## CdHg3SeS2Te [Cm]
r2SCAN+SOC results
energy of mixing from CdHg3Se3Te and CdHg3S3Te in the R3m structure: 2.139 meV/atom